DFT results

crystal & case & theory & remark & adsorption energy E$_{ads}$ (negative = exothermic) [eV] \\
\hline
pyridine adsorbed on α-cristobalite SiO2(101) with 4.9 single silanols per nm² & adsorbed as the whole molecule, 0.61 per square nanometre & rev-vdW-DF2//r2SCAN+rVV10 & the same calculation in r2SCAN+rVV10 missed its lab check & -0.85 \\